Simulation summary

crystal	case	method	remark	computed electronic gap of the cell at k = 0 before the gas molecule enters [eV]
non-crystalline Si3N4	reaction Si-N + HCl → Si-Cl + H-N of one molecule with one Si-N bond, one bond chosen as representative, 1.65 Å long, coordination 4 N at the attacked Si and 2 Si at the leaving N, angle at that N 129°	PBE0-D3(BJ) on r2SCAN+rVV10 geometries	a learned potential made the glass	5.17